DFT results

[r2SCAN] amorphous mixed oxide of indium, gallium and zinc in the atomic proportions 1:3:2, O atom (bonded to 1 In and 2 Ga; 3.39 Å from the defect) at an O vacancy holding one H (charge +1; as H on metal; the missing O was bonded to 3 Ga; nearest metals Ga at 1.7 Å, Ga at 1.9 Å, Ga at 2.0 Å, Zn at 3.5 Å and Zn at 3.5 Å) (remark: not checked against measurements; a learned potential made the glass; without the cell's charged background, about 0.2 eV higher per unit of positive charge; with the core hole its sign may differ): initial-state O 1s binding-energy shift (relative to its element's mean in the defect-free film) = 0.40 eV, initial-state O 1s binding-energy shift (relative to the same atom without the defect) = 0.16 eV
[r2SCAN] amorphous In-Zn-O with In:Zn = 1:1, O atom (neighbours In at 1.97 Å (which has 5 O), In at 2.08 Å (6 O), In at 2.12 Å (6 O); 3.8 Å from the defect) at an O vacancy (charge +2; the missing O was bonded to 3 In and 1 Zn; nearest metals In at 2.1 Å, Zn at 2.5 Å, In at 2.6 Å, In at 2.6 Å and In at 3.5 Å) (remark: not checked against measurements; a learned potential made the glass; includes a lasting rearrangement of the glass; without the cell's charged background, about 0.2 eV higher per unit of positive charge; with the core hole its sign may differ): initial-state O 1s binding-energy shift (relative to its element's mean in the defect-free film) = -0.41 eV, initial-state O 1s binding-energy shift (relative to the same atom without the defect) = -0.55 eV
[r2SCAN] amorphous In-Ga-O with In:Ga = 1:2, O atom (bonded to 3 Ga; 2.78 Å from the defect) at an O vacancy holding two H (charge +2; as one H on metal and a hydroxyl; the missing O was bonded to 4 Ga; nearest metals Ga at 1.8 Å, Ga at 2.0 Å, Ga at 2.2 Å, Ga at 2.2 Å and Ga at 3.3 Å) (remark: not checked against measurements; a learned potential made the glass; without the cell's charged background, about 0.2 eV higher per unit of positive charge; with the core hole its sign may differ): initial-state O 1s binding-energy shift (relative to its element's mean in the defect-free film) = -0.12 eV, initial-state O 1s binding-energy shift (relative to the same atom without the defect) = 0.28 eV
[r2SCAN] amorphous In2O3, O atom (bonded to 3 In; 2.97 Å from the defect) at an O vacancy (charge +2; the missing O was bonded to 4 In; nearest metals In at 2.5 Å, In at 2.6 Å, In at 2.6 Å, In at 2.8 Å and In at 3.3 Å) (remark: not checked against measurements; a learned potential made the glass; without the cell's charged background, about 0.2 eV higher per unit of positive charge; with the core hole its sign may differ): initial-state O 1s binding-energy shift (relative to its element's mean in the defect-free film) = -0.27 eV, initial-state O 1s binding-energy shift (relative to the same atom without the defect) = 0.13 eV